crystal & system & theory & remark & breaking Ir-O bond distance at the TS [Å] & absolute value of the transition-state imaginary frequency, frozen slab [cm⁻¹] & q_ads(TS), net Bader charge [e] & zero-point energy correction to the forward activation energy [eV] \\
\hline
reaction Ir(hfac)(CO)2* → Ir(CO)2* + hfac* on Ir(111) precovered with 4.3 C2H5 per nm² & 1.61 nm² cell, hfac: hexafluoroacetylacetonate & rev-vdW-DF2 & the barrier may be too high, as the path starts above the reactants' lowest state & 2.49 & 45 & -0.68 & -0.04 \\